## α-cristobalite SiO2(101) with 4.9 single silanols per nm², reaction O-Al(NMe2)2* + NH3 → O-Al(NH2)(NMe2)* + HNMe2 (co-reactant's ligand exchange; following O-H* + Al(NMe2)3 → O-Al(NMe2)2* + HNMe2; the grafted Al is bonded to one O and one OH of the surface), 1.63 nm² cell
r2SCAN+rVV10 results
equilibrium length of the product's newly created Al-N bond: 1.81 angstrom
equilibrium length of the product's newly created H-O bond: 0.97 angstrom